{"compound": "Ge3Si5", "space_group": "R3m", "method": "hybrid DFT (HSE06)", "calculated smallest direct gap [eV]": 1.455}
{"compound": "MgGeP2", "space_group": "P-4m2", "system": "-1% uniaxial strain along [100]", "method": "HSE03", "calculated smallest direct gap [eV]": 0.876, "energy relative to the unstrained cell [meV/atom]": 0.820, "uniaxial stress, positive in tension [GPa]": -1.199, "lab value": "unstrained MgGeP2 (sphalerite, F-43m): band gap 2.0 eV"}
{"compound": "Ag2ZnSiS2Se2", "space_group": "Fmm2", "system": "on the lattice of Ag2ZnGeS2Se2", "method": "DFT (r2SCAN)", "calculated smallest direct gap [eV]": 1.063}
{"compound": "BaMgPF", "space_group": "P4/nmm", "method": "N12-SX", "calculated smallest direct gap [eV]": 2.318}
{"compound": "CaMgAsCl", "space_group": "R-3m", "method": "HSE06+D3(BJ)", "calculated smallest direct gap [eV]": 3.379, "hole mass (harmonic mean over directions) [m_e]": 0.508}
{"compound": "Be2Zn3Se4Te", "space_group": "R3m", "system": "-1% biaxial strain in the (11-20) plane", "method": "hybrid DFT (HSE06)", "calculated smallest direct gap [eV]": 2.542, "energy relative to the unstrained cell [meV/atom]": 1.824, "mean in-plane stress, positive in tension [GPa]": -1.354}
{"compound": "SnGe3Si6", "space_group": "Imm2", "system": "+1.5% biaxial strain in the (100) plane", "method": "BEEF-vdW", "remark": "doubtful: the gap is so narrow that the bands may be crossed or inverted", "calculated smallest direct gap [eV]": 0.136}
{"compound": "K2TlVSe4", "space_group": "I-42m", "system": "+2% uniaxial strain along [001], other dimensions held", "method": "hybrid DFT (HSE06)", "calculated smallest direct gap [eV]": 2.179, "energy relative to the unstrained cell [meV/atom]": 1.854, "uniaxial stress, positive in tension [GPa]": 0.926}